[LC-ωPBE-D3(BJ)/SMD//B3LYP-D4] oxidative attack by aqueous Br2 on the Ge–H bond of the Ge model cluster GeH(GeH3)2-H, one-step oxidation pathway at c_etchant = 1 M, model with 3 additional explicit H₂O (remark: this method missed its lab check; the change with temperature is unreliable; rough, as its top isn't a saddle; ωB97M-V's barriers for Ge and SiGe are far above those from measured etch rates): log10 of the Eyring rate per bond in s⁻¹ (80 °C, 1 mol/L of etchant) = 7.7
[r2SCAN meta-GGA] a-InGaZnO (In:Ga:Zn = 3:1:2), O atom (bonded to 1 In, 1 Ga and 1 Zn; 3.88 Å from the defect) at interstitial H (charge -1; as H on metal; nearest metals In at 1.9 Å, In at 2.0 Å, Zn at 2.3 Å, Zn at 2.8 Å and In at 3.2 Å) (remark: not checked against measurements; a learned potential made the glass; usually not the lowest form at this charge; without the cell's charged background, about 0.2 eV higher per unit of positive charge; with the core hole its sign may differ): initial-state O 1s binding-energy shift (relative to its element's mean in the defect-free film) = -0.32 eV, initial-state O 1s binding-energy shift (relative to the same atom without the defect) = -0.04 eV